With PBE, we obtain for LaGdGe2Sn2 (I-4m2) (1 + 1 superlattice) an E_f of -0.53 eV per atom. Calculations on TiWCo4Al2 (P4/mmm, no. 123) (1 + 1 superlattice) with EAM (force field) yield a volume of 13.9 Å³ per atom. Calculations on a sheet of InSbTe3 (two layers, turned 180°, Te over Sb) with PBE+D3 (remark: doubtful) yield a VBM depth below vacuum of 4.29 eV. Calculations on PtPdTe4 (P2/m, no. 10) with PET-MAD-S 1.6 (machine-learned potential) yield a B0 of 39 GPa. Calculations on CdHgSTe (R3m, no. 160) with PBE yield a volume of 31.3 Å³ per atom. Calculations on Au2Ni2Pd2InGe (P3m1, no. 156) (2 + 2 superlattice) with PBEsol yield a ρ of 12.42 g/cc, a mean NN distance of 2.581 Å, an a-axis lattice constant of 2.899 Å, a lattice constant c of 33.48 Å, a mean Ge–neighbor distance (3 nearest neighbors) of 2.337 Å and a mean In–neighbor distance (3 nearest neighbors) of 2.593 Å. With PBEsol, we obtain for Al3Ga3P2As2Sb2 (Pc, no. 7) (2 + 2 superlattice) a ρ of 4.343 g/cc, a mean NN distance of 2.427 Å, an a-axis lattice constant of 5.738 Å, a cell parameter along the b axis of 8.138 Å, a lattice constant c of 13.49 Å and a conventional unit cell angle β of 115.2 deg. Calculations on Hg2MgZnS4 (P3m1, no. 156) (1 + 1 superlattice) with PET-OMat-S (machine-learned potential) yield an E_f of -0.59 eV per atom.